When substitutional beryllium on the gallium site in ZnInGaO₄ [#160] (ordered host, defect in charge state +1) is calculated with DFT-PBEsol, the smallest eigenvalue of the on-site force-constant matrix of Be is 10.1 eV/Å², the intermediate principal on-site spring constant k_mid of beryllium is 12.7 eV/Å² and the largest eigenvalue of the on-site force-constant matrix of Be is 15.3 eV/Å².